Simulation summary

HSE06 run on HfZrAg2 (P4mm) finished: bulk modulus = 116 GPa
PET-OMAD-S (machine-learned potential) run on orthorhombic Au3In5Sb (Imm2) finished: bulk modulus = 70 GPa
PBEsol run on tetragonal PdNiSn4 (P4/mmm) finished: bulk modulus = 93 GPa
EAM (force field) run on monoclinic Fe5Pt5Pd2 (C2/m) finished: bulk modulus = 214 GPa